In4SnSb (P4mm) by LDA → volume 26.1 Å³/atom
PdTeSe (P2_1/c, No. 14), +1.6% [010] uniaxial strain by LDA → calculated band-gap energy 0.00 eV
barium rhodium aluminum silicide (BaRhAl4Si2) (P4/mmm, No. 123) by r2SCAN → ρ 4.404 g cm⁻³, mean NN distance 2.611 Å, unit-cell parameter a 4.288 Å, unit-cell edge length c 8.292 Å, mean bond length between the Ba site and its 16 nearest neighbours 3.395 Å
HgCd3Sb4As4 (R3m, No. 160) by r2SCAN-L → DOS within ~0.4 eV of EF 0.384 states/eV per atom